La substituting for Ba in BaY2O4 in Cmcm (1 in 4) was studied in r²SCAN, where its calculated widest gap near the Fermi level equals 3.245 eV and its calculated gap between filled and empty levels equals 0.000 eV.
Within GGA-PBEsol, PtSbAs(010) surface in P21/c, monoclinic (9.4 Å thick film) is found to have a work function of 4.83 eV.
Within GGA-PBEsol, Mg4ZnSe5(11-20) surface in R3m, rhombohedral (4.1 Å thick film) is found to have a surface energy of 0.40 J/m².
A sheet of LuH2Br in R-3m, rhombohedral (thickness 1 layer) was studied in BEEF-vdW, where its energy of formation equals -1.02 eV per atom.
Within HSE, a neutral missing arsenic atom (next to 4 In) in In4GaB2As7 in Imm2, orthorhombic (28 atoms per supercell) is found to have a calculated gap between filled and empty levels of 0.000 eV.
SrYPt2P2(11-20) surface in P-3m1, trigonal (6.1 Å thick film) was studied in DFT-LDA (remark: doubtful: it includes the strain energy of another functional's geometry), where its surface energy equals 1.57 J/m².
Y2FeAl4Ge2 in I4/mmm, tetragonal was studied in HSE, where its density of states within about 0.4 eV of the Fermi level equals 0.295 states/eV per atom.
CaCo4P2 in P42/mnm, tetragonal was studied in DFT-LDA, where its density of states within about 0.4 eV of the Fermi level equals 1.006 states/eV per atom.
Within r²SCAN, a neutral Hf-on-Pd antisite (14-fold site) in Hf3Pd4 in R-3 (28-atom cell, Hf-rich) is found to have a defect formation energy of 0.80 eV.
Within r²SCAN, CeRh2B2C(100) surface in I4/mmm, tetragonal (5.7 Å thick film) is found to have a surface energy of 2.21 J/m².
A neutral missing scandium atom in ScGa2AlN4 in Cmmm, orthorhombic (32-atom cell, chemical potentials of the pure elements) was studied in r²SCAN+D3(BJ)-ATM, where its defect formation energy equals 9.19 eV.
Ca10PbSb5 in Amm2 (far pair) was studied in DFT-LDA (remark: doubtful: it includes the strain energy of another functional's geometry), where its interaction energy of the pair (negative for attraction) equals -0.064 eV.
KGaH2(001) surface in Cmcm, orthorhombic (4.5 Å thick film) was studied in r²SCAN, where its electron affinity equals 1.61 eV.
Ta2CrCo in P4/mmm, tetragonal was studied in r²SCAN, where its lattice constant a equals 3.082 Å, its lattice constant c equals 6.014 Å, its density equals 13.75 g/cm³, its mean distance to the nearest neighbour equals 2.645 Å and its mean distance from Ta to its 14 nearest neighbours equals 2.823 Å.
Within r²SCAN, Sc2Zr2O7 in C2/m, monoclinic is found to have a calculated smallest direct gap of 4.887 eV.
Fe substituting for Co in Co2AlSi2 in P-3m1 (1 in 18) was studied in optB86b-vdW, where its density of states within about 0.4 eV of the Fermi level equals 0.378 states/eV per atom.